Computed values

Compound; Symmetry; Case; Functional; Result
InAlCo₂O₈; P-1; ↑↓↑↓ spin stacking of (010) planes; r2SCAN; "density of states within about 0.4 eV of the Fermi level 0.383 states/eV per atom; largest spin moment on one atom 1.169 μB; energy relative to the ferromagnetic start 131.4 meV per Co atom"
Li2AgF3; P-3m1; -; PBEsol; energy of formation -2.27 eV per atom